GeSeS (P-4m2), SL with (m, n) = (2, 2) by evGW0@r2SCAN → onset of strong absorption (10 per μm) 3.987 eV, reflectance at 589 nm 20.71 %, refractive index at 589 nm 2.664, extinction coefficient at 589 nm 0.118, refractive index at 193 nm 2.967, extinction coefficient at 193 nm 2.004
ordered Mg0.75Zn0.25Se0.5S0.5 (Cmm2), SL with (m, n) = (1, 1) by HSE03 → onset of strong absorption (10 per μm) 4.448 eV, reflectance at 589 nm 14.07 %, refractive index at 589 nm 2.200, extinction coefficient at 589 nm 0.000, refractive index at 193 nm 2.749, extinction coefficient at 193 nm 1.531
K6OSeS (P-3m1), SL with (m, n) = (2, 2) by GGA-PBEsol → onset of strong absorption (10 per μm) 3.025 eV, reflectance at 589 nm 14.21 %, refractive index at 589 nm 2.200, extinction coefficient at 589 nm 0.134, refractive index at 193 nm 1.226, extinction coefficient at 193 nm 1.270
ordered TlAgSe0.5S0.5 (P2_1/m), SL with (m, n) = (2, 2) by HSE06 hybrid DFT → onset of strong absorption (10 per μm) 1.899 eV, reflectance at 589 nm 32.82 %, refractive index at 589 nm 3.544, extinction coefficient at 589 nm 0.674, refractive index at 193 nm 1.922, extinction coefficient at 193 nm 1.843
ordered SrMg0.5Zn0.5PF (P-4m2), SL with (m, n) = (1, 1) by mBEEF → onset of strong absorption (10 per μm) 3.490 eV, reflectance at 589 nm 20.67 %, refractive index at 589 nm 2.667, extinction coefficient at 589 nm 0.000, refractive index at 193 nm 1.256, extinction coefficient at 193 nm 2.183
Ti2PbBaO6 (P4mm), SL with (m, n) = (1, 1) by DD-PBE0 → onset of strong absorption (10 per μm) 4.246 eV, reflectance at 589 nm 17.59 %, refractive index at 589 nm 2.445, extinction coefficient at 589 nm 0.000, refractive index at 193 nm 2.245, extinction coefficient at 193 nm 1.112
ordered Hf0.5Zr0.5S0.5Se1.5 (Pm) by HSE06+D3(BJ) → onset of strong absorption (10 per μm) 2.124 eV, reflectance at 589 nm 39.06 %, refractive index at 589 nm 4.295, extinction coefficient at 589 nm 0.396, refractive index at 193 nm 2.350, extinction coefficient at 193 nm 2.004
LaKF4 (P4/mmm) by MS1 → onset of strong absorption (10 per μm) 7.768 eV, reflectance at 589 nm 4.305 %, refractive index at 589 nm 1.524, extinction coefficient at 589 nm 0.000, refractive index at 193 nm 1.679, extinction coefficient at 193 nm 0.000
InN (P4_2/mnm) by evGW@r2SCAN → onset of strong absorption (10 per μm) 1.994 eV, reflectance at 589 nm 19.73 %, refractive index at 589 nm 2.480, extinction coefficient at 589 nm 0.497, refractive index at 193 nm 1.933, extinction coefficient at 193 nm 1.032; vs measured: InN (P63mc): refractive index 2.65 (at 620 nm, synchrotron normal-incidence reflectance)
ordered Ba0.5Ca0.5Mg2Sb2 (Cmme), SL with (m, n) = (2, 2) by GGA-PBEsol → onset of strong absorption (10 per μm) 1.399 eV, reflectance at 589 nm 48.45 %, refractive index at 589 nm 4.591, extinction coefficient at 589 nm 2.089, refractive index at 193 nm 0.600, extinction coefficient at 193 nm 2.036
Rb6TeSe5 (P31m) by HSE06 hybrid DFT → onset of strong absorption (10 per μm) 4.010 eV, reflectance at 589 nm 10.73 %, refractive index at 589 nm 1.974, extinction coefficient at 589 nm 0.005, refractive index at 193 nm 2.347, extinction coefficient at 193 nm 0.961
AlScCu2O4 (R-3m), SL with (m, n) = (1, 1) by TASK → onset of strong absorption (10 per μm) 3.056 eV, reflectance at 589 nm 15.48 %, refractive index at 589 nm 2.297, extinction coefficient at 589 nm 0.000, refractive index at 193 nm 1.971, extinction coefficient at 193 nm 0.546
KO (Cmce) by GGA-PBEsol → onset of strong absorption (10 per μm) 3.394 eV, reflectance at 589 nm 7.391 %, refractive index at 589 nm 1.747, extinction coefficient at 589 nm 0.000, refractive index at 193 nm 1.922, extinction coefficient at 193 nm 0.370
CuKC2 (P4_2/mmc) by DFT-LDA (remark: doubtful: it relaxed to a cell whose proportions differ from the given one's by over 8%) → onset of strong absorption (10 per μm) 2.145 eV, reflectance at 589 nm 25.42 %, refractive index at 589 nm 2.990, extinction coefficient at 589 nm 0.340, refractive index at 193 nm 1.595, extinction coefficient at 193 nm 0.565
Si (P43212) by TPSS → onset of strong absorption (10 per μm) 1.814 eV, reflectance at 589 nm 60.33 %, refractive index at 589 nm 7.289, extinction coefficient at 589 nm 2.190, refractive index at 193 nm 0.762, extinction coefficient at 193 nm 2.795; vs measured: Si (Fd-3m): refractive index 3.5 (typical value)
rutile TiO2 (P4_2/mnm) by AM05 → onset of strong absorption (10 per μm) 2.580 eV, reflectance at 589 nm 29.68 %, refractive index at 589 nm 3.393, extinction coefficient at 589 nm 0.016, refractive index at 193 nm 2.100, extinction coefficient at 193 nm 1.107; vs measured: refractive index 2.903 (rutile, at 589 nm, higher of two principal indices)